LDA (VWN) gives W<sub>2</sub>CoAl<sub>3</sub> (R-3m, No. 166) ((0001) biaxial strain, ε<sub>∥</sub> = +3%, ε<sub>⊥</sub> = 0) a density of states within about 0.2 eV of the Fermi level of 0.322 states/eV per atom.
PBEsol predicts that SrIr<sub>2</sub>P<sub>2</sub> (I4/mmm, No. 139) (ε_[110] = -1.5%, uniaxial) has a density of states within about 0.2 eV of the Fermi level of 0.385 states/eV per atom, an energy relative to the unstrained cell of 3.848 meV/atom and a uniaxial stress, positive in tension of -4.674 GPa.